Calculated properties

near-interface N_O in an a-Al₂O₃/a-InGaZnO₄ stack, 6.6 Å from interface 2 on the amorphous InGaZnO₄ side by HSE06 (remark: one site in one model; a metastable level; the glass itself may hold the carrier; includes a wider rearrangement of the stack; its depth differs with its charge; this method missed its lab check) -> E_t − E_v (+1/0), a-InGaZnO₄ 1.86 eV
Cu in No. 225, ordered substitutional alloy with Ta occupying 1/16 of the Cu sites, Cu₁₅Ta (neutral, Im-3m), loaded in tension along [110] with the transverse and shear stresses relaxed by r2SCAN -> lateral strain in the [001] direction at 1% elongation -0.9 %, lateral strain in the [001] direction at 2.5% elongation -2.4 %, lateral strain in the [001] direction at 5% elongation -5.1 %, lateral strain in the [001] direction at 6.2% elongation -6.6 %, lateral strain in the [001] direction at 7.5% elongation -8.2 %
held-flat layered hexagonal Al₀.₇₅Sc₀.₂₅N with O on the anion sublattice (6.25% of sites) and compensating vacancies on the cation sublattice (2.08% of sites), +2% biaxial strain relative to the wurtzite phase's (0001) plane, one Al₃₅Sc₁₂N₄₅O₃ SQS cell by r2SCAN+rVV10 -> effective number of nearest neighbors of O 2.8, mean bond length of oxygen atoms 1.893 Å
the reaction Mo(C6H6)2* → Mo(C6H6)* + C6H6* on Mo(110) precovered with 9.1 NH per nm², 1.75 nm² cell by harmonic transition-state theory on rev-vdW-DF2 (remark: this method missed its lab check on clean surfaces' barriers; the layer rearranges into a higher form than its reference, and a lower one may exist; the layer has a lower arrangement that the search missed; the barrier may be too high, as the path starts above the reactants' lowest state; the saddle has no imaginary mode on a rigid slab; DFT didn't follow the whole path; may be too fast, as any rise to the separated fragments isn't counted) -> lg(k_fwd/s⁻¹) at 200 °C 2.0, lg(k_fwd/s⁻¹) at 300 °C 3.8, lg(k_fwd/s⁻¹) at 400 °C 5.0
amorphous In-Zn oxide (In:Zn = 1:5), O atom (bonded to 1 In and 3 Zn; 2.90 Å from the defect) at interstitial H (charge -1; as H on metal; nearest metals Zn at 1.6 Å, Zn at 1.7 Å, Zn at 2.4 Å, Zn at 2.5 Å and In at 3.1 Å) by HSE06 on r2SCAN geometries (remark: such values missed their lab check; a learned potential made the glass; usually not the lowest form at this charge) -> ¹⁷O quadrupole coupling C_Q (eQV_zz/h) -2.27 MHz
AlSb (F-43m) with Ge on 6.25% of the Sb sites (1.1×10²¹ cm⁻³), periodic array of neutral dopants, at the undoped r2SCAN+rVV10 lattice, no spin-orbit coupling by TASK on r2SCAN geometries (remark: not checked against measurements) -> hole–dopant scattering potential (rms matrix element × cell volume) for states 0.72 Å⁻¹ apart and 0.22 eV from the band edge 56 eV Å³
wurtzite OZn, N–S defect pair (N_O–S_O), ground-state structure at each charge state q by HSE06 (remark: its two charges lie on unlike sites or axes; not checked against measurements) -> E(0/1+) - E_VBM 0.97 eV, pressure coefficient of the energy separation from the VBM up to the (+1/0) level -16 meV/GPa, linear pressure coefficient of E_CBM − ε(+1/0) 32 meV/GPa
initially clean Ir(100) after adsorption of 13.6 I atoms per nm², 1.18 nm² supercell by r2SCAN+rVV10 (remark: a rebuilt layer, which a real surface needn't reach; this method missed its lab check on level shifts) -> φ 5.81 eV, ΔWF vs. unmodified surface 0.08 eV
reaction Al(CH3CH(CH2)CH3)3* + Ni(tmeda)Cl2* → Al(CH3CH(CH2)CH3)3Cl* + Ni(tmeda)Cl* on Al-terminated Ni2Al3(10-11), tmeda: tetramethylethylenediamine by optB88-vdW//rev-vdW-DF2 (remark: this method puts whole depositions too far uphill) -> reaction energy at infinite separation of the adsorbed species -0.50 eV
gaseous W(CO)4(NCMe), name: (acetonitrile)tetracarbonyltungsten by binary-encounter-Bethe (BEB) theory on Hartree-Fock orbitals with an ωB97M-V threshold (remark: not checked against measurements) -> 50 eV total electron ionisation (EI) cross-section 18.7 Å², 70 eV total electron ionisation (EI) cross-section 20.6 Å², 100 eV total electron ionisation (EI) cross-section 20.7 Å², 200 eV total electron ionisation (EI) cross-section 17.3 Å², 500 eV total electron ionisation (EI) cross-section 10.6 Å², 1000 eV total electron ionisation (EI) cross-section 6.57 Å²
reaction Co(iPr-amd)2* → Co(CH3CH(CH2)NC(CH3)NCH(CH3)CH3)(iPr-amd)* + H* on Co/Si-terminated CoSi(100) precovered with 5.1 Cl per nm², 1.56 nm² cell, iPr-amd: N,N'-diisopropylacetamidinate by harmonic transition-state theory on optB88-vdW//rev-vdW-DF2 (remark: the same calculation in rev-vdW-DF2 missed its lab check on clean surfaces' barriers; the surface itself rearranges; the layer rearranges into a higher form than its reference, and a lower one may exist; may be too fast, as any rise to the separated fragments isn't counted) -> log10 of the reactive sticking coefficient at 300 °C, neglecting site blocking by the layer -6.9
amorphous Ga₂O₃ (a-Ga₂O₃), Ga atom (bonded to 4 O at 1.83 to 1.90 Å), no defects, quench #6 by HSE06 on r2SCAN geometries (remark: such values missed their lab check; a learned potential made the glass) -> ⁷¹Ga quadrupole coupling constant (C_Q) 16.2 MHz
monoclinic GaInO₄Zn in No. 10, Zn–vacancy defect pair (Zn_Ga–V_Ga), cation-ordered cell, M = 3 μB at charge +1, M = 2 μB at charge 0, metastable structure in charge state +1 by r2SCAN (remark: the same atoms are lower as another defect; one charge would lose its carrier to a band; from an extrapolated curve; such values missed their lab check) -> ΔE_rel at q = +1, initial geometry q = 0 0.35 eV
the reaction CN* → C* + N* on Ni/Si-terminated NiSi(111) by r2SCAN+rVV10//rev-vdW-DF2 (remark: the same calculation in rev-vdW-DF2 missed its lab check) -> E_TS − E_IS, with the adsorbed reactant as initial state 1.59 eV
non-crystalline In-Ga oxide of metal composition In:Ga = 1:1, In atom (with a share of the trapped electrons; neighbours O at 2.08, 2.11 and 2.27 Å; nearest metal Ga at 2.65 Å; 1.47 Å from the defect) at an O vacancy with one H 3.3 Å away (charge -1; as H on metal; the missing O was bonded to 1 In and 2 Ga; the metals nearest to the vacant site are In at 1.5 Å, Ga at 1.7 Å, Ga at 2.7 Å, Ga at 3.5 Å and In at 3.7 Å) by HSE06 on r2SCAN geometries (remark: such values missed their lab check, which had only other elements; a learned potential made the glass; metals trap two of the electrons, and in HSE06 such forms are almost never as stable as charge +1) -> ¹¹⁵In quadrupolar coupling constant C_Q -446 MHz, η_Q 0.82
Al(CH₃)₂Cl* on Al/Ir-terminated IrAl(110) precovered with 7.8 Cl*/nm², supercell area of 1.02 nm² by rev-vdW-DF2 (remark: this method missed its lab check on clean surfaces; the surface itself rearranges; the layer rearranges into a higher form than its reference, and a lower one may exist; an adsorbed state may be short-lived; it may split as it lands) -> ΔE_ads (negative for stable adsorption) 1.06 eV, E_ads − E_ads(clean surface), positive if weaker 2.99 eV
La+Nb co-substituted HfO₂ with the tetragonal P42/nmc structure (cation-site fractions: 6.25% La, 6.25% Nb), Hf₂₈La₂Nb₂O₆₄ SQS supercell, one configuration, matched to the polar phase's (001) plane at -2% biaxial strain, own lowest-energy orientation by HSE06 on r2SCAN+rVV10 geometries (remark: not checked against measurements; the tetragonal cell is distorted, and is tetragonal only on average) -> computed bandgap (counting any defect levels) 4.9 eV
interstitial H in non-crystalline In-Sc oxide of metal ratio In:Sc = 5:1, charge state q = +1, hydroxyl with r(O–In) = 2.21, 2.21, 2.23 Å and r(H···O) = 1.83 Å to the next O by r2SCAN (remark: a learned potential made the glass; this method's wavenumbers just missed their lab check) -> harmonic O–H bond-stretching wavenumber 3238 cm⁻¹, O-H bond length 0.991 Å, Bader charge of H 0.61 e
α-cristobalite SiO₂(101) surface with 4.9 single silanol groups per nm², band of the Si-O stretch of OH bonded to Si and Zr (one mode per cell) at the reacting site after the step Zr-O-H* + Hf(NMe2)4 → Zr-O-Hf(NMe2)3* + HNMe2 (earlier: ZrCl4 binds at O-H and loses Cl as HCl, then H2O replaces the grafted group's Cl with OH, releasing HCl (three times)), 1.6 nm² surface cell by r2SCAN+rVV10 (remark: such values missed their lab check in r2SCAN+rVV10; the product may have lower forms) -> harmonic frequency 864 cm⁻¹, harmonic band position after H → D exchange 870 cm⁻¹
Rh in Fm-3m, randomly placed S atoms on Rh sites, 2.9 per 100 lattice sites, atoms at rest, averaged over directions by LDA + Kubo-Greenwood on PBEsol geometries (remark: not fully relaxed) -> ρ_res 12.3 micro-ohm cm, ratio of residual resistivity ρ_0 to defect content 4.3 μΩ cm per % of sites
single titanium adatom at an A-type step, with its square microfacet, on Al(111) by r2SCAN+rVV10 (remark: this method missed its lab check on barriers; the adatom is metastable, as it's lower once it enters or rearranges the surface) -> migration barrier on the upper terrace, by hopping 0.137 eV, activation energy for adatom hopping along the foot of the step 0.392 eV, E_a for step descent by hopping (initial state at the upper step edge) 0.744 eV, step-edge (Ehrlich–Schwoebel) barrier for interlayer hopping, descent saddle minus terrace saddle 0.545 eV, E_ex for descent of the step (from the upper edge) 0.025 eV, E_ES (exchange), descent saddle relative to terrace saddle -0.174 eV
amorphous In-Ga-Zn-O (In:Ga:Zn = 2:3:1), In atom (bonded to 6 O at 2.08 to 2.47 Å), no defects, quench #8 by HSE06 on r2SCAN geometries (remark: such values missed their lab check, which had only other elements; a learned potential made the glass) -> ¹¹⁵In quadrupolar coupling constant C_Q -267 MHz
clean (101̄0) surface of GaN, reaction Mg(C5H5)2(g) → MgC5H5* + C5H5* (dissociative adsorption; MgC5H5 goes to the N atom and C5H5 to the Ga atom) at two top atoms that face each other across a trough (bare Ga and bare N), 1.32 nm² supercell by r2SCAN+rVV10 (remark: not checked against measurements) -> E_rxn (product vs. separated reactants) -2.47 eV
reaction AlH(dmap)* → AlH* + dmap* on Al/Cu-terminated η2-CuAl(001) (axes b < c < a), dmap: 1-dimethylamino-2-propoxide by optB88-vdW//rev-vdW-DF2 (remark: the same calculation in rev-vdW-DF2 missed its lab check) -> E_TS − E_IS, with the adsorbed reactant as initial state 1.16 eV